Calculated properties

At the r2SCAN+rVV10 level, the C6O2N4F6 (110) surface [P21/c, No. 14] shows a surface formation energy of 0.14 J/m^2. According to DFT-r2SCAN, the CaMg2Bi2 (10-12) surface [P-3m1, No. 164] has a surface formation energy of 0.55 J/m^2.